First-principles data

| crystal | case | theory | result |
|---|---|---|---|
| w-AlN:Gd with Gd at 8.33% of cation sites | (0001) film at -3% biaxial strain, one quasi-random Al44Gd4N48 cell, uniform polarization reversal through the layered hexagonal structure | GGA-PBEsol | Psp (half the switching charge along c) 141.8 μC cm⁻² |
| w-Al0.75Sc0.25N:B with B at 8.33% of cation sites | (0001) film at +1% biaxial strain, one quasi-random Al32Sc12B4N48 cell, uniform polarization reversal through the layered hexagonal structure | r2SCAN+rVV10 | Psp (half the switching charge along c) 116.1 μC cm⁻²; average anion displacement during polarization switching, measured against the cations 1.058 Å; anion effective charge Z_eff averaged over its displacement -3.05 e |
| w-ZnO:Mg with Mg at 75% of cation sites | stress-free, one quasi-random Mg36Zn12O48 cell, uniform polarization reversal through the layered hexagonal structure | LDA | Psp (half the switching charge along c) 78.3 μC cm⁻² |
| scandium-doped wurtzite GaN, 16.7% of cation sites, column-ordered along the c direction | stress-free, Ga40Sc8N48 cell, uniform polarization reversal through the layered hexagonal structure | r²SCAN | Psp (half the switching charge along c) 125.0 μC cm⁻² |
| w-AlN:Gd with Gd at 33.3% of cation sites | (0001) film at 0% biaxial strain, one quasi-random Al32Gd16N48 cell, uniform polarization reversal through the layered hexagonal structure | GGA-PBEsol | Psp (half the switching charge along c) 107.1 μC cm⁻² |
| wurtzite Al0.75Sc0.25N with Y on 2.08% of the cation sites | stress-free, one quasi-random Al35Sc12YN48 cell, uniform polarization reversal through the layered hexagonal structure | LDA | Psp (half the switching charge along c) 115.6 μC cm⁻² |
| w-Al0.67Sc0.33N:Ga with Ga at 8.33% of cation sites | (0001) film at +1% biaxial strain, one quasi-random Al28Sc16Ga4N48 cell, uniform polarization reversal through the layered hexagonal structure | r²SCAN | Psp (half the switching charge along c) 105.5 μC cm⁻² |
| w-Al0.75Sc0.25N:Gd with Gd at 4.17% of cation sites | stress-free, one quasi-random Al34Sc12Gd2N48 cell, uniform polarization reversal through the layered hexagonal structure | GGA-PBEsol | Psp (half the switching charge along c) 112.8 μC cm⁻² |
| wurtzite AlN:O with 12.5% anion-site substitution and 4.17% of cation sites vacant for charge compensation | stress-free, Al46N42O6 cell, uniform polarization reversal through the layered hexagonal structure | r²SCAN | Psp (half the switching charge along c) 126.8 μC cm⁻² |
| w-AlN:Sc with Sc at 16.7% of cation sites | (0001) film at +3% biaxial strain, one quasi-random Al40Sc8N48 cell, uniform polarization reversal through the layered hexagonal structure | GGA-PBEsol | Psp (half the switching charge along c) 103.1 μC cm⁻² |
| w-GaN:B with B at 16.7% of cation sites | (0001) film at +3% biaxial strain, one quasi-random Ga40B8N48 cell, uniform polarization reversal through the layered hexagonal structure | LDA | Psp (half the switching charge along c) 136.4 μC cm⁻² |
| w-GaN:Sc with Sc at 29.2% of cation sites | stress-free, one quasi-random Ga34Sc14N48 cell, uniform polarization reversal through the layered hexagonal structure | r²SCAN | Psp (half the switching charge along c) 119.1 μC cm⁻² |